Computed values

Q: What does r²SCAN give for an O atom (bonded to 2 Ga and 1 Zn; 3.77 Å from the defect) at interstitial H (charge +1; as a hydroxyl; nearest metals In at 2.6 Å, In at 2.7 Å, Ga at 3.0 Å, Ga at 3.0 Å and Zn at 3.4 Å) in amorphous InGaZnO4 (remark: such values missed their lab check; a learned potential made the glass)?
A: The ¹⁷O quadrupolar coupling constant C_Q is 4.49 MHz and the quadrupolar asymmetry parameter η_Q is 0.55.